DFT results

With DFT-PBE, we obtain for PdTeSe (space group P3m1, #156) (remark: doubtful: it includes the strain energy of another functional's geometry) an energy of mixing ΔE_mix (reference states: PdTe2 and PdSe2, both in space group P-3m1) of -17.63 meV/atom.